* Si3Ge2Sn (I-4m2), -2.4% uniaxial strain along [001]: LDA (remark: doubtful: the gap is so narrow that the bands may be crossed or inverted) calculated minimum direct energy gap 0.131 eV
* Al3NAs2 (I-4m2): r²SCAN V/N 17.7 A^3/atom
* Pd2AuIn4 (C2/m), +4.5% shear strain between [010] and [001]: PBEsol average nearest-neighbor distance 2.703 Å, minimum first-shell coordination distance d_min of Au 2.762 Å, longest Au bond length in the first coordination shell 2.910 Å
* Ti3NbRu4 (P4/mmm): PBEsol lowest Γ-point phonon frequency excluding acoustic modes (imaginary reported as negative) 81.56 1/cm
* InGa3Al4P8 (R3m): PET-OMat-S (machine-learned potential) lowest Γ-point phonon frequency excluding acoustic modes (imaginary reported as negative) 37.91 1/cm, mean κ_lat (T = 300 K) 28.27 W/(m K), κL perpendicular to c at 300 K 34.44 W/(m K), lattice thermal conductivity parallel to c (300 K) 15.94 W/(m K), mean κ_lat of the monoisotopic crystal at T = 300 K 28.67 W/(m K)
* RbKPdBr3Cl (Pm): vdW-DF2 electron effective mass 0.81 mₑ
* LiRbHgTe (F-43m): PBEsol (remark: without LO-TO splitting) ω_max(Γ) 123 1/cm
* Zn5SSe3Te (R3m): PBEsol electron effective mass 0.09 mₑ
* HgCd4Se5 (R3m): AM05 (remark: doubtful: the gap is so narrow that the bands may be inverted) orientationally averaged effective hole mass (harmonic average) 0.082 mₑ
* L10 NiFe, +1.5% uniaxial strain along [100]: r²SCAN (remark: doubtful) ⟨vF⟩ 4.693 10⁵ m/s
* TlInF2 (Imma): LDA V/N 18.1 A^3/atom
* SrZrO2Te (P4mm): HSE06 calculated bandgap 1.85 eV
* Cs4GaBr5 (I4): PBEsol (remark: without LO-TO splitting) ω_max(Γ) 132 1/cm
* MgLuCuP2 (P3m1): AM05 (remark: doubtful: it includes the strain energy of another functional's geometry) enthalpy of formation -0.86 eV/atom
* MgSb2O6 (P-31m): PBEsol elastic stiffness coefficient c33 138.2 GPa, elastic stiffness coefficient c44 51.07 GPa, polycrystalline Poisson's ratio ν (Hill average) 0.276, longitudinal sound velocity vl (polycrystalline) 5.985 km/s, transverse acoustic velocity vT in polycrystalline form 3.331 km/s, Debye temperature from elastic wave velocities 485.6 K
* Pt3PdSi2 (C222): PBEsol (remark: without LO-TO splitting) ω_max(Γ) 387 1/cm